Computed values

| Formula | Case | Method | Remark | Reaction energy (each species adsorbed separately) [eV] |
|---|---|---|---|---|
| dissociation of adsorbed O3 into adsorbed O2 and O on the Rh(211) surface precovered with 1.7 MeCp ligands per nm² | 1.78 nm² cell | rev-vdW-DF2 | not checked against measurements; an adsorbed state may be short-lived; it may split as it lands; the layer rearranges into a lower form than its reference; the layer has a lower arrangement that the search missed | -2.72 |